First-principles data

SiH2(NEt2)2 adsorbed on bare W(110), associative (non-dissociative) adsorption at 0.67 nm⁻²
functional: r2SCAN+rVV10
remark: at best metastable, as a reacted form is lower in r2SCAN+rVV10
shortest adsorbate–surface Si–W distance: 2.53 angstrom
shortest adsorbate–surface N–W distance: 2.34 angstrom
shortest adsorbate–surface H–W distance: 1.81 angstrom
largest change in Si-H bond length on adsorption: 0.205 angstrom
largest change in Si-N bond length on adsorption: 0.141 angstrom
largest change in C-N bond length on adsorption: 0.038 angstrom

amorphous In-Zn oxide (In:Zn = 1:3), O atom (bonded to 2 In and 2 Zn; 3.68 Å from the defect) at an O vacancy holding one H (charge -1; as H on metal; the missing O was bonded to 1 In and 3 Zn; nearest metals Zn at 1.5 Å, Zn at 2.0 Å, Zn at 2.1 Å, In at 2.1 Å and In at 3.5 Å)
functional: r2SCAN
remark: such values missed their lab check; a learned potential made the glass; it may ionize in a larger cell; metals trap two of the electrons, and in HSE06 such forms are almost never as stable as charge +1; the sign means little, as η is near 1
oxygen-17 quadrupolar coupling C_Q: -1.94 MHz
EFG tensor asymmetry: 0.92

wet chemical oxidation of the In-N bond in InN (cluster model In(OH)2(H2O)-NH2) by aqueous Br2, stepwise oxidation mechanism, 3 additional explicit waters, etchant concentration 1 mol/L
functional: r2SCAN-D4/SMD//B3LYP-D4
remark: this method missed its lab check; rough, as its top isn't a saddle; the metal has fewer neighbors than in many solids, so may react far more easily than its film; the metal may hold too few waters; ωB97M-V's barriers on metals are below measured ones
Gibbs energy of activation at 25 °C taken as the largest increase from the reactants or any preceding minimum: 63.7 kJ/mol
log₁₀(k_TST/s⁻¹) per bond (25 °C, [etchant] = 1 M): 1.6

acid ionization reaction C3H5O3⁻(aq) ⇌ H⁺(aq) + C3H4O3²⁻(aq), ligand, in any protonation state: L-lactate
functional: ωB97M-V/SMD//B3LYP-D4 with 12 explicit outer waters
remark: the method's mean absolute error on like measurements is 1.1 log units
dissociation constant (pKa, 25 °C): 16.4
standard-state reaction Gibbs free energy (25 °C): 93.4 kJ/mol

V_O in a-In-Zn-O (In:Zn = 1:1), structure 6, 162 atoms per cell
functional: DD-PBE0 + transition-state theory with r2SCAN prefactors
remark: a learned potential made the glass; not checked against measurements
log10(D [cm²/s]) (q = +2, T = 100 °C): -18.5
log10(D [cm²/s]) (q = +2, T = 200 °C): -15.1
log10(D [cm²/s]) (q = +2, T = 300 °C): -12.9
log10(D [cm²/s]) (q = +2, T = 400 °C): -11.4

monoclinic HfO2 [P21/c], P on O's site, charge +2, spin 1/2, on the O site with 3 Hf at a mean 2.08 Å, about C1 symmetry, nucleus: P with 1 O at 1.69 Å and 3 Hf at 2.50 to 2.82 Å, part of the defect and with the most spin
functional: DD-PBE0 on HSE06 geometries
remark: this charge is never the stable one
Voronoi spin population of the atom: 0.561 electrons

KNi2In9 [P6/mmm], r2SCAN structure
functional: PBEsol + Boltzmann transport with a constant mean free path
remark: the same calculation in r2SCAN missed its lab check; a component's sign depends on the scattering that is assumed
low-field ordinary Hall constant at 295 K for a field applied along the a direction (positive if hole-like): 1.02 ×10⁻¹⁰ m³/C
initial slope dρ_H/dB of the ordinary Hall resistivity at 295 K for B ∥ c (negative if electron-like): 0.975 ×10⁻¹⁰ m³/C
orientation-averaged normal Hall coefficient at 295 K (low field, negative for n-type conduction): 1.00 ×10⁻¹⁰ m³/C

fragmentation of SiH3OCH(CH2N(CH3)2)(CH3) adsorbed on Ni(111) into the surface species SiH3 and 1-(dimethylamino)propan-2-olate, dmap: 1-dimethylamino-2-propoxide
functional: RPBE//rev-vdW-DF2
remark: the path may rise further; it probably has a faster way to split; only an estimate, as no saddle converged; further bonds break past the saddle
E_TS − E(gas-phase reactant): 0.36 eV

diffusion of the Cu self-interstitial along the metastable form of the Σ5 (310)[001] symmetric tilt grain boundary in θ-CuAl2
functional: PBEsol
remark: not checked against measurements; metastable, as the host can rebuild around the defect; a path might leave an antisite behind
[1-30] migration barrier: 1.17 eV
lowest activation energy for migration along the boundary minus that in the bulk: -0.53 eV
migration barrier in the easiest direction minus the bulk's, plus the segregation energy: -1.73 eV

amorphous indium gallium zinc oxide with an atomic ratio of In:Ga:Zn = 3:1:1, O atom (bonded to 3 In and 1 Ga; 3.09 Å from the defect) at an O vacancy (charge 0; the missing O was bonded to 2 In and 2 Zn; nearest metals In at 1.7 Å, Zn at 2.1 Å, In at 2.2 Å, Zn at 2.6 Å and Ga at 3.2 Å)
functional: LAK on r2SCAN geometries
remark: such values missed their lab check; a learned potential made the glass
oxygen-17 quadrupolar coupling C_Q: 1.98 MHz

Au [Fm-3m], jump of one solute In atom into a neighboring Au vacancy, 2.92 Å jump with fractional vector 0, 0.5, 0.5
functional: PBEsol
remark: not checked against measurements
activation barrier for the jump: 0.45 eV

Si(NHSiH3)2(NH2)-NH2 + H3O⁺ acid hydrolysis reaction in water (Si–N cleavage, silicon nitride cluster model), 3 extra explicit H2O, [etchant] = 1 M, associative pathway
functional: DLPNO-CCSD(T)/CBS//B3LYP-D4 plus ωB97M-V/SMD solvation
remark: this method missed its lab check
Gibbs free energy of the product complex relative to the separated reactants at 25 °C: -91.2 kJ/mol